r²SCAN with HSE06 band edges predicts that a Ti interstitial in lithium hexatitanate (Li2Ti6O13) [C2/m, #12] (remark: further charges may be stable) has a number of unpaired electrons in the +4 charge state of 0.00, a number of unpaired electrons in the +3 charge state of 1, a number of unpaired electrons in the +2 charge state of 2 and a number of unpaired electrons in the 0 charge state of 0.00.
r²SCAN+rVV10 with HSE06 band edges predicts that an As vacancy defect in As3 Mg2 P1 Sn2 [C2, #5] (site 2a: 0 0.26 0) has a number of unpaired electrons in the +1 charge state of 0.00, a number of unpaired electrons in the 0 charge state of 1 and a number of unpaired electrons in the -1 charge state of 0.00.
r²SCAN with HSE06 band edges gives an O interstitial in Cd2 O3 Zn1 [Imm2, #44] a number of unpaired electrons in the +1 charge state of 1 and a number of unpaired electrons in the 0 charge state of 0.00.
r²SCAN with HSE06 band edges predicts that a substitutional Li impurity at the Mg site in maricite-type AgMgVO4 (remark: further charges may be stable) has a number of unpaired electrons in the 0 charge state of 1 and a number of unpaired electrons in the -1 charge state of 0.00.
r²SCAN with HSE06 band edges gives a vanadium interstitial in Ba2 N3 V1 [Cmce, #64] (remark: further charges may be stable) a number of unpaired electrons in the +5 charge state of 0.00 and a number of unpaired electrons in the +2 charge state of 3.
r²SCAN+rVV10 with HSE06 band edges gives a Mg antisite on the Sn site in As4 Be1 Mg1 Sn2 [I-4, #82] (Wyck. 2d, x/a = 0, y/b = 0.5, z/c = 0.75) (remark: further charges may be stable) a number of unpaired electrons in the -1 charge state of 1 and a number of unpaired electrons in the -2 charge state of 0.00.
r²SCAN+rVV10 with HSE06 band edges gives N on Se's site in InSe3 [P1] (site 1a at 0.98 0.73 0.35) a number of unpaired electrons in the +1 charge state of 0.00, a number of unpaired electrons in the 0 charge state of 1 and a number of unpaired electrons in the -1 charge state of 0.00.
r²SCAN with HSE06 band edges gives Zr on Y's site in Y2Si2O7 [P21/m] (remark: further charges may be stable) a number of unpaired electrons in the +1 charge state of 0.00, a number of unpaired electrons in the 0 charge state of 1, a number of unpaired electrons in the -2 charge state of 1 and a number of unpaired electrons in the -3 charge state of 0.00.
r²SCAN with HSE06 band edges gives an O interstitial in Y3Ga5O12 garnet (remark: further charges may be stable) a number of unpaired electrons in the +2 charge state of 0.00, a number of unpaired electrons in the +1 charge state of 1, a number of unpaired electrons in the 0 charge state of 0.00 and a number of unpaired electrons in the -2 charge state of 0.00.
r²SCAN with HSE06 band edges gives a substitutional Mn impurity at the Zn site in As4 Be1 Si2 Zn1 [I-4, #82] (remark: further charges may be stable) a number of unpaired electrons in the 0 charge state of 5.
r²SCAN with HSE06 band edges predicts that an O vacancy defect in Al4 O8 Ti1 [C2/m, #12] (atomic position 4i: 0.36, 0, 0.54) (remark: further charges may be stable) has a number of unpaired electrons in the +2 charge state of 0.00 and a number of unpaired electrons in the +1 charge state of 1.
r²SCAN+rVV10 with HSE06 band edges gives a substitutional N impurity at the O site in C8H6Cl2O4 [Pnma, #62] (8d site (0.1, 0.1, 0.12)) a number of unpaired electrons in the 0 charge state of 1 and a number of unpaired electrons in the -1 charge state of 0.00.